DFT results

| formula | space group | method | result |
|---|---|---|---|
| ScCoGe | Pnma, orthorhombic | r2SCAN | magnitude of the Co quadrupole coupling constant 54.6 MHz; frequency of the uppermost Co NQR line 11.1 MHz; V<sub>zz</sub>(Ge) 4.69 ×10²¹ V/m²; η<sub>Q</sub>(Ge) 0.87; magnitude of the Ge quadrupole coupling constant 22.2 MHz; frequency of the uppermost Ge NQR line 3.47 MHz |
| Sc<sub>3</sub>Pd<sub>2</sub>CuAl<sub>3</sub> | P-62m, hexagonal | r2SCAN | magnitude of the Pd quadrupole coupling constant 246 MHz; frequency of the uppermost Pd NQR line 73.8 MHz; V<sub>zz</sub>(Cu) 3.93 ×10²¹ V/m²; η<sub>Q</sub>(Cu) 0.00; magnitude of the Cu quadrupole coupling constant 20.9 MHz; frequency of the uppermost Cu NQR line 10.4 MHz |
| La2SbN | Pnma | r2SCAN+rVV10 | magnitude of the N quadrupole coupling constant 0.926 MHz; frequency of the uppermost N NQR line 0.886 MHz |
| Ca2CuIn6Sn2 | P4/mmm | r2SCAN | magnitude of the Cu quadrupole coupling constant 1.59 MHz; frequency of the uppermost Cu NQR line 0.796 MHz; V<sub>zz</sub>(Sn) 18.1 ×10²¹ V/m²; η<sub>Q</sub>(Sn) 0.00 |